Simulation summary

At the GGA-PBEsol level, Ga8P6AsSb (Amm2, no. 38) shows a Hill-averaged shear modulus GH of 47.80 GPa, a VRH-averaged elastic modulus E of 118.8 GPa, a polycrystalline Poisson's ratio ν (Hill average) of 0.243 and a Vickers hardness (empirical model) of 7.218 GPa.
At the HSE level, strontium at the barium position in BaLa2S4 (I-42d, no. 122) (1 in 4) shows a calculated maximum gap around the Fermi energy of 3.058 eV and a calculated energy of the lowest unoccupied state relative to the highest occupied state of 3.058 eV.